{"formula": "Ti6GaC4", "sg": "Pmmn", "xc": "DFT-r2SCAN", "formation energy [eV/atom]": -0.90}